Calculated properties

Within TM, KTiTe₂ (space group #160) (on the lattice of KZrTe2) is found to have a near-Fermi-level density of states (DOS, window half-width ≈ 0.2 eV) of 0.520 states/eV per atom, a mean Fermi velocity ⟨vF⟩ of 1.372 10⁵ m/s, an electron spin polarization in an energy window around EF of 92.18 % and a largest on-site spin moment of 0.851 Bohr magnetons.